Within r2SCAN+rVV10, In–Ge–Te glass (15 at.% In, 15 at.% Ge and 70 at.% Te) (remark: a learned potential made the glass) is found to have a harmonic vibrational heat capacity per unit mass at 100 K of 0.173 kJ/(kg K), a harmonic vibrational heat capacity per unit mass at 150 K of 0.192 kJ/(kg K), a harmonic vibrational heat capacity per unit mass at 200 K of 0.200 kJ/(kg K), a harmonic vibrational heat capacity per unit mass at 250 K of 0.205 kJ/(kg K), a harmonic vibrational heat capacity per unit mass at 300 K of 0.207 kJ/(kg K) and a harmonic vibrational heat capacity per unit mass at 400 K of 0.209 kJ/(kg K).